compound; symmetry; case; theory; remark; result; experiment
InAgSr; Imm2; -; N12; -; mean density of states in a window of roughly ±0.4 eV centred on EF 0.553 states/eV per atom; -
PtLuSi; Pnma; -; DFT (LDA); -; mean density of states in a window of roughly ±0.4 eV centred on EF 0.387 states/eV per atom; -
Mo4SiGe; I422; -; r2SCAN-L; -; "mean density of states in a window of roughly ±0.4 eV centred on EF 0.803 states/eV per atom; excess enthalpy over a mechanical mixture of I4/mcm Mo2Si and I4/mcm Mo2Ge 15.39 meV/atom"; -
Pd4PtNiMg6; I4/mmm; under uniaxial strain of -0.8% in the [001] direction; DFT-r2SCAN; -; "mean density of states in a window of roughly ±0.4 eV centred on EF 0.301 states/eV per atom; total energy per atom referenced to zero strain 0.254 meV/atom; uniaxial tensile stress (negative in compression) -0.454 GPa"; -
LaNiPdAs2; F222; -; DFT-PBEsol; -; "mean density of states in a window of roughly ±0.4 eV centred on EF 0.457 states/eV per atom; largest normal-mode wavenumber at the simulation cell's Brillouin-zone center 237.0 cm^-1; excess enthalpy over a mechanical mixture of I4/mmm LaNi2As2 and I4/mmm LaPd2As2 40.93 meV/atom"; -
AlMo6Ge; Pm-3; -; DFT (LDA); -; "mean density of states in a window of roughly ±0.4 eV centred on EF 0.454 states/eV per atom; Voigt–Reuss–Hill shear modulus 134.8 GPa; Hill-averaged Young's modulus 344.7 GPa; largest normal-mode wavenumber at the simulation cell's Brillouin-zone center 356.1 cm^-1; Hill-averaged Poisson ratio 0.278; longitudinal wave velocity of the polycrystalline aggregate 6.738 km s⁻¹"; -
NiSe2; P-3m1; -; DFT-HSE06; -; mean density of states in a window of roughly ±0.4 eV centred on EF 0.362 states/eV per atom; -
SnCdS; P21/m; -; DFT-r2SCAN; doubtful: the cells may differ in a second way, such as a distortion that only some of them made, so their differences needn't come from the stated change; mean density of states in a window of roughly ±0.4 eV centred on EF 0.238 states/eV per atom; -
CrSe2; Pa-3; -; LDA+SOC; -; "mean density of states in a window of roughly ±0.4 eV centred on EF 0.564 states/eV per atom; largest atomic spin magnetic moment 2.466 μ_B; magnitude of the largest atomic orbital magnetic moment 0.005 μ_B"; -
CuO; Pca21; at the lattice parameters of SnO; PBEsol+SOC; -; "mean density of states in a window of roughly ±0.4 eV centred on EF 0.781 states/eV per atom; largest atomic spin magnetic moment 0.344 μ_B; magnitude of the largest atomic orbital magnetic moment 0.023 μ_B"; unstrained CuO (C2/c): ordered moment = 0.65 μB (for Cu)
GaIn4BSb6; C222; -; DFT-r2SCAN; -; mean density of states in a window of roughly ±0.4 eV centred on EF 0.058 states/eV per atom; -
TiSe3; P21/m; -; rVV10; -; "mean density of states in a window of roughly ±0.4 eV centred on EF 0.233 states/eV per atom; Voigt–Reuss–Hill shear modulus 16.94 GPa; Hill-averaged Young's modulus 43.62 GPa; largest normal-mode wavenumber at the simulation cell's Brillouin-zone center 308.0 cm^-1; Hill-averaged Poisson ratio 0.287"; -
Mn2FeCoAl8; I4/mmm; -; MS0; -; "mean density of states in a window of roughly ±0.4 eV centred on EF 0.281 states/eV per atom; spin polarization near the Fermi level -9.92 %; largest atomic spin magnetic moment 0.979 μ_B"; -
SnCdZnO3; P-3m1; -; DFT (LDA); -; mean density of states in a window of roughly ±0.4 eV centred on EF 0.122 states/eV per atom; -
CaF2-type NiSi2; -; -; DFT-PBEsol; -; mean density of states in a window of roughly ±0.4 eV centred on EF 0.276 states/eV per atom; -
Li2Au4YLa5; I4mm; -; AM05; -; mean density of states in a window of roughly ±0.4 eV centred on EF 1.042 states/eV per atom; -
Al3Ti; Fmmm; -; DFT-HSE06; -; mean density of states in a window of roughly ±0.4 eV centred on EF 0.342 states/eV per atom; -
Sc6Ni2PdZn3; Cmmm; -; DFT-HSE06; -; "mean density of states in a window of roughly ±0.4 eV centred on EF 0.503 states/eV per atom; excess enthalpy over a mechanical mixture of P4/mmm Sc2NiZn and P4/mmm Sc2PdZn 7.068 meV/atom"; -
HfZrTa2N2; Imma; -; HSEsol; -; "mean density of states in a window of roughly ±0.4 eV centred on EF 0.333 states/eV per atom; excess enthalpy over a mechanical mixture of P4/nmm ZrTaN and P4/nmm HfTaN 0.445 meV/atom"; -
Rh3CoSi8; P422; -; DFT-r2SCAN; -; "mean density of states in a window of roughly ±0.4 eV centred on EF 0.293 states/eV per atom; largest normal-mode wavenumber at the simulation cell's Brillouin-zone center 426.4 cm^-1; excess enthalpy over a mechanical mixture of I4/mcm CoSi2 and I4/mcm RhSi2 13.50 meV/atom"; -
Ca2IrPdZn; Cm; -; DFT-r2SCAN; -; mean density of states in a window of roughly ±0.4 eV centred on EF 0.352 states/eV per atom; -
Ir2VTiO8; Immm; -; DFT-r2SCAN; -; "mean density of states in a window of roughly ±0.4 eV centred on EF 0.404 states/eV per atom; spin polarization near the Fermi level 21.97 %; largest atomic spin magnetic moment 0.822 μ_B"; -
BiSnAu3Sb; Cmcm; -; DFT (LDA); -; mean density of states in a window of roughly ±0.4 eV centred on EF 0.448 states/eV per atom; -
Sc3HfZr2P6; C2/m; -; DFT-r2SCAN; -; mean density of states in a window of roughly ±0.4 eV centred on EF 0.348 states/eV per atom; -
ZnAu; Pmma; -; DFT-PBEsol; -; "mean density of states in a window of roughly ±0.4 eV centred on EF 0.235 states/eV per atom; largest normal-mode wavenumber at the simulation cell's Brillouin-zone center 176.8 cm^-1"; -
Zr2PSe2; C2/m; -; HSE06+D3(BJ); -; "mean density of states in a window of roughly ±0.4 eV centred on EF 0.253 states/eV per atom; largest normal-mode wavenumber at the simulation cell's Brillouin-zone center 402.0 cm^-1"; -
Ti2C; Fd-3m; -; rMS-RPBEl; -; mean density of states in a window of roughly ±0.4 eV centred on EF 0.497 states/eV per atom; -
Au2Pt4CdMg5; I4/mmm; at a pressure of 10 GPa; OFR2; -; mean density of states in a window of roughly ±0.4 eV centred on EF 0.230 states/eV per atom; -
MgCdPd3Si; R3m; -; DFT-r2SCAN; -; "mean density of states in a window of roughly ±0.4 eV centred on EF 0.258 states/eV per atom; largest normal-mode wavenumber at the simulation cell's Brillouin-zone center 420.4 cm^-1"; -
AgPd; P4/mmm; 3 + 3 superlattice; DFT-HSE06; -; mean density of states in a window of roughly ±0.4 eV centred on EF 0.592 states/eV per atom; -
CoPt4; I4/m; -; revTPSS; -; "mean density of states in a window of roughly ±0.4 eV centred on EF 1.230 states/eV per atom; spin polarization near the Fermi level -23.39 %; largest atomic spin magnetic moment 2.046 μ_B"; -
Al6Ga3ZrHf2; Fmmm; -; DFT (LDA); -; mean density of states in a window of roughly ±0.4 eV centred on EF 0.321 states/eV per atom; -